Calculated properties

We ran r2SCAN on r2SCAN+rVV10 geometries on a surface Zr atom (bonded to 6 O, and to N of the adsorbate; 1.5 Å below the adsorbate-free surface's top heavy atom; one of 2 alike) beside the adsorbed product of the step O-Zr(NMe2)3* + O3 → O-Zr(NMe2)2(NMeCH2-OOOH)* (earlier: Zr(NMe2)4 binds at O-H and loses NMe2 as HNMe2) on hydroxyl-covered monoclinic ZrO$_2$($\bar{1}$11) with a bridging OH density of 4.5 × 10¹⁴ cm⁻² (0.75 nm⁻² coverage) (remark: the product may have lower forms) and found that its Bader atomic charge q(Zr) in the electronic ground state is 2.65 e, its Zr Bader charge (core-hole state, incl. hole charge) is 2.68 e and its difference between the highest and lowest initial-state Zr 3d5/2 shifts of like atoms is 0.26 eV.